{"compound": "reaction MoCp(CO)2(NO)* → MoCp(CO)(NO)* + CO* on Mo(321) precovered with 10.8 O per nm²", "system": "periodic surface cell of 1.67 square nanometres", "method": "rev-vdW-DF2", "dTS(Mo-C), breaking bond [Å]": 2.79, "imaginary frequency of the transition state (magnitude, rigid slab) [1/cm]": 234, "net atomic Bader charges summed over the adsorbate in the transition state [e]": -2.46, "ZPVE correction to the forward barrier height [eV]": 0.00}